First-principles data

formula  case  functional  remark  result
the gas-phase insertion InCl3 + SiCl2 → In(SiCl3)Cl2  -  CCSD(T)//ωB97X-D3(BJ)  -  enthalpy of reaction at 298 K -161.2 kJ/mol
one CH4 molecule on free-standing monolayer h-BN with a ten-atom hole (two fused rings) whose 8 rim atoms each carry one H  the relaxed defect's two sides differ, and one is called the upper  transition-state theory on HSE06-D3(BJ) on r²SCAN+rVV10 geometries  not checked against measurements; rough, by a factor of ten or more; no tunnelling  per-pore rate of crossing the membrane barrier as log₁₀(r/s⁻¹), from the free gas at 25 °C and 1 bar -2.8; per-pore rate of crossing the membrane barrier as log₁₀(r/s⁻¹), from the free gas at 400 °C and 1 bar 2.4
5-atom Mo cluster on the Cu(111) surface  best structure from the search, no reaction with the substrate  GGA-PBEsol  the same calculation in r2SCAN+rVV10 missed its lab check  Eb/n relative to isolated adatoms (positive = attractive) 2.20 eV; dissociation energy for loss of one atom as an isolated adatom 2.19 eV; energy per atom relative to the bulk metal 2.05 eV; average energy per atom needed to remove all atoms of the cluster from the surface to vacuum as free atoms 5.07 eV; dissociation energy into adsorbed 3-atom and 2-atom clusters 1.38 eV
O at the asymmetric 31° grain boundary (-5 -3 4)/(-3 2 1) in θ-CuAl2  most stable arrangement found, 5.44 solute atoms per nm²  r²SCAN  the solute changed the boundary's structure  minimum O-Al distance 1.77 angstrom; mean Voronoi volume of the oxygen solutes 11.5 Å³
free-standing rutile (P42/mnm) SnO₂(110) slab with 5 cation layers  clean slab  r²SCAN+rVV10  not checked against measurements  mean bond distance from surface O to its 2 nearest-neighbor cations 1.98 angstrom; average Bader charge of surface O_2c -1.21 e; mean bond distance from surface O to its 3 nearest-neighbor cations 2.07 angstrom; average Bader charge of surface O_3c -1.26 e
3C-GaP  O incorporated on the P sublattice, minimum-energy configuration at every charge state  r²SCAN  not checked against measurements  relaxation volume for q = +1, EF at the VBM -10.1 Å³; ΔV_rel (q = +1, EF = EC) -13.2 Å³; dE_f/dε_∥ ((001) biaxial strain, tension positive, charge state +1, EF = E_VBM) 64 meV/%; rate of change of the formation energy with uniaxial-stress tensile strain along [110], q = +1, Fermi energy at the valence band edge, lowest value over orientations 1 meV/%; maximum strain derivative of the defect formation energy over orientations, uniaxial tension along [110], charge state +1, Fermi level at the VBM 61 meV/%
bare Ir(111) slab  F atom (bonded to Ir of the surface; one of 2 alike) of the adsorbed product of the step WF5* → WF4* + F* (earlier: WF6 dissociates at its bond to F), at a coverage of 0.98/nm²  r²SCAN ΔSCF on r²SCAN+rVV10 geometries  not checked against measurements; the product may have lower forms  ΔBE(F 1s) vs. F bonded to W in WF₆(g) (adsorbate-free surface work function Φ added) -6.15 eV; initial-state contribution to the F 1s core-level shift relative to F bonded to W in gas-phase WF₆, with the work function of the adsorbate-free surface added -2.64 eV; F 1s BE shift due to final-state effects, referenced to F bound to W in WF₆ vapor (WF of the adsorbate-free surface added to the BE) -3.51 eV
NH₂* on W(110)  surface cell area 1.14 nm²  rev-vdW-DF2  -  eΦ at an adsorbate coverage of 7.0 per nm² 2.92 eV; mean atoms-in-molecules (Bader) net charge per adsorbate at 7.0 per square nanometre -0.56 e; eΦ at an adsorbate coverage of 7.9 per nm² 2.74 eV; mean atoms-in-molecules (Bader) net charge per adsorbate at 7.9 per square nanometre -0.56 e; eΦ at an adsorbate coverage of 8.8 per nm² 2.68 eV; mean atoms-in-molecules (Bader) net charge per adsorbate at 8.8 per square nanometre -0.56 e
aqueous cleavage of the Ga-O bond of [Ga(H2O)5-OH2]³⁺ by water  solvent exchange reaction in pure water, 3 more waters included explicitly  r²SCAN-D4/SMD//B3LYP-D4  this method missed its lab check; the change with temperature is unreliable; continuum solvation is poor at so high a charge; ωB97M-V's barriers on metals are below measured ones  common logarithm of the transition-state theory (TST) rate per bond per second in pure water at 80 °C 5.4; common logarithm of the transition-state theory (TST) rate per bond per second in pure water at 160 °C 6.7
C₂H₂ adspecies on the Si termination of Mo₅Si₃(110)  -  rev-vdW-DF2  this method missed its lab check  adsorption energy ΔE_ads (exothermic negative) -2.72 eV; formation energy relative to CH₄(g) and H₂(g) 1.78 eV
indium gallium oxide (amorphous, 1 In per 1 Ga)  Ga atom (neighbours O at 1.83, 1.86 and 1.89 Å; H at 1.58 Å; nearest metal Ga at 2.90 Å; 1.58 Å from the defect) at an O vacancy holding two H (charge +2; as one H on metal and a hydroxyl; the missing O was bonded to 1 In and 2 Ga; nearest metals Ga at 1.6 Å, In at 2.1 Å, Ga at 2.7 Å, Ga at 3.0 Å and In at 3.2 Å)  r²SCAN  such values missed their lab check; a learned potential made the glass; the sign means little, as η is near 1  quadrupole interaction constant C_Q of the ⁷¹Ga nucleus -14.0 MHz; quadrupolar asymmetry parameter ηQ 0.88
OH-terminated amorphous Al₂O₃ (7.2 OH nm⁻²)  reaction MoCl5 → MoCl4* + Cl* at a full inhibitor layer of dichlorodimethylsilane (bound by SiMe2Cl2 + H* → SiC2H6Cl* + HCl; 3.6 per nm²), less one molecule per cell,, 1.11 nm² supercell  HSE06-D3(BJ)//r²SCAN+rVV10  not checked against measurements; in the adsorbed product the ligand only bridges to the surface; one patch of a glass that a learned potential made; the slab has a lower form  energy of the adsorbed products relative to the separated reactants -0.30 eV